Computed values

formula; system; theory; remark; result
Cl interstitial in amorphous In-Ga-Zn-O (In:Ga:Zn = 3:2:1); charge -1, as a chloride ion, with Cl bonded to In at 2.60 Å, In at 2.69 Å; r2SCAN; a learned potential made the glass; "largest harmonic vibrational wavenumber with only the defect atoms free to move 235 cm-1; QTAIM charge of that Cl atom -0.69 e"
amorphous indium zinc oxide (1:3 In:Zn) with one O replaced by Cl; charge +1, as a chloride ion, with Cl bonded to In at 2.42 Å, Zn at 2.62 Å; r2SCAN; a learned potential made the glass; "largest harmonic vibrational wavenumber with only the defect atoms free to move 284 cm-1; QTAIM charge of that Cl atom -0.63 e"
substitutional F at the O site in amorphous InGaZnO₄; charge +1, as a fluoride ion, with F bonded to Ga at 1.85 Å, In at 2.33 Å, Zn at 2.44 Å; r2SCAN; a learned potential made the glass; "largest harmonic vibrational wavenumber with only the defect atoms free to move 485 cm-1; QTAIM charge of that F atom -0.80 e"
F on O's site in amorphous Ga-Zn oxide (Ga:Zn = 1:2); charge -1, as a fluoride ion, with two electrons trapped near it, with F bonded to Zn at 1.92 Å, Zn at 2.25 Å; r2SCAN; "a learned potential made the glass; the ion has left its site, so it's more like an interstitial near a neutral vacancy"; "largest harmonic vibrational wavenumber with only the defect atoms free to move 416 cm-1; QTAIM charge of that F atom -0.81 e"
F interstitial in amorphous In-Ga-Zn-O (In:Ga:Zn = 1:3:2); charge -1, as a fluoride ion, with F bonded to Zn at 1.95 Å, Ga at 1.98 Å; r2SCAN; a learned potential made the glass; "largest harmonic vibrational wavenumber with only the defect atoms free to move 462 cm-1; QTAIM charge of that F atom -0.81 e"
F interstitial in amorphous In-Ga-Zn-O (In:Ga:Zn = 2:3:1); charge -1, as a fluoride ion, with F bonded to Ga at 1.96 Å, Zn at 2.04 Å; r2SCAN; a learned potential made the glass; "largest harmonic vibrational wavenumber with only the defect atoms free to move 414 cm-1; QTAIM charge of that F atom -0.80 e"
interstitial fluorine in amorphous gallium zinc oxide (Ga:Zn = 5:1); charge -1, as a fluoride ion, with F bonded to Ga at 1.96 Å, Zn at 2.23 Å; r2SCAN; a learned potential made the glass; "largest harmonic vibrational wavenumber with only the defect atoms free to move 343 cm-1; QTAIM charge of that F atom -0.81 e"
chlorine substituting for oxygen in amorphous indium gallium zinc oxide (In:Ga:Zn = 1:1:2); charge +1, as a chloride ion, with Cl bonded to Ga at 2.28 Å, Zn at 2.48 Å, Zn at 2.50 Å; r2SCAN; a learned potential made the glass; "largest harmonic vibrational wavenumber with only the defect atoms free to move 273 cm-1; QTAIM charge of that Cl atom -0.65 e"